{"compound": "tetragonal Al3Ni2Si", "space_group": "#129", "method": "r2SCAN", "formation enthalpy [eV atom⁻¹]": -0.46}
{"compound": "monoclinic CF7Ti", "space_group": "#3", "method": "r2SCAN+U+rVV10", "formation enthalpy [eV atom⁻¹]": -2.80}
{"compound": "monoclinic Al3BBe2O8", "space_group": "#11", "method": "r2SCAN", "formation enthalpy [eV atom⁻¹]": -3.04}
{"compound": "tetragonal Fe10Ga4SiV5", "space_group": "#87", "method": "r2SCAN", "formation enthalpy [eV atom⁻¹]": -0.20}
{"compound": "monoclinic Al5Mn8V11", "space_group": "#12", "method": "r2SCAN", "formation enthalpy [eV atom⁻¹]": -0.27}
{"compound": "orthorhombic AlFeO3", "space_group": "#33", "method": "r2SCAN+U", "formation enthalpy [eV atom⁻¹]": -2.53}
{"compound": "orthorhombic Ag5Au3Si2", "space_group": "#51", "system": "NSP calculation", "method": "r2SCAN", "formation enthalpy [eV atom⁻¹]": -0.02}
{"compound": "tetragonal Ag5AlS4", "space_group": "#113", "method": "r2SCAN+rVV10", "formation enthalpy [eV atom⁻¹]": -0.41}
{"compound": "orthorhombic B4O8Ti", "space_group": "#62", "method": "HSE06", "formation enthalpy [eV atom⁻¹]": -2.57}
{"compound": "SrAuSF", "space_group": "Cmme", "method": "r2SCAN", "formation enthalpy [eV atom⁻¹]": -2.26}
{"compound": "trigonal O3RuTl", "space_group": "#163", "method": "r2SCAN", "formation enthalpy [eV atom⁻¹]": -1.05}
{"compound": "monoclinic Sb2Sn2Te5", "space_group": "#12", "method": "r2SCAN+rVV10", "formation enthalpy [eV atom⁻¹]": -0.16}
{"compound": "Cu6ZnSn", "space_group": "P-1", "method": "r2SCAN", "formation enthalpy [eV atom⁻¹]": -0.02}
{"compound": "orthorhombic O3SiV", "space_group": "#63", "method": "r2SCAN+U", "formation enthalpy [eV atom⁻¹]": -2.45}
{"compound": "orthorhombic FRhSe3Sr2", "space_group": "#29", "method": "r2SCAN", "formation enthalpy [eV atom⁻¹]": -2.04}
{"compound": "Mn3SiO8", "space_group": "Pmc21", "method": "r2SCAN+U", "formation enthalpy [eV atom⁻¹]": -2.10}
{"compound": "triclinic Mn4NbV", "space_group": "#1", "method": "r2SCAN", "formation enthalpy [eV atom⁻¹]": 0.04}
{"compound": "tetragonal GeP2Zn", "space_group": "#115", "method": "r2SCAN", "formation enthalpy [eV atom⁻¹]": -0.26, "experiment": "GeP2Zn (I-42d): formation enthalpy -96.7 kJ/mol, or -0.251 eV/atom"}
{"compound": "monoclinic Ga2HfN5Ta", "space_group": "#7", "method": "r2SCAN", "formation enthalpy [eV atom⁻¹]": -1.07}
{"compound": "monoclinic F7LaV", "space_group": "#15", "method": "r2SCAN+U+rVV10", "formation enthalpy [eV atom⁻¹]": -3.65}
{"compound": "monoclinic C2Ca", "space_group": "#10", "method": "r2SCAN", "formation enthalpy [eV atom⁻¹]": -0.04, "experiment": "C2Ca (I4/mmm): formation enthalpy -62.7 kJ/mol, or -0.217 eV/atom (298 K)"}
{"compound": "triclinic HfLa3LiO9Ti", "space_group": "#2", "method": "r2SCAN", "formation enthalpy [eV atom⁻¹]": -3.57}
{"compound": "Sc(AsF6)F2", "space_group": "C2/m", "method": "r2SCAN+rVV10", "formation enthalpy [eV atom⁻¹]": -3.06}
{"compound": "hexagonal C3GaNb4", "space_group": "#194", "method": "r2SCAN", "formation enthalpy [eV atom⁻¹]": -0.66}